Calculated properties

## amorphous SiO2 with 4.1 F/nm², ligand transfer F* + Hhfac → hfac* + HF, which hands hfac to a top Si atom (originally bonded to 3 O and 1 F), cell area 1.45 nm²
r²SCAN+rVV10 results
remark: one patch of a glass that a learned potential made
d(O–Si) of the new bond in the product: 1.64 Å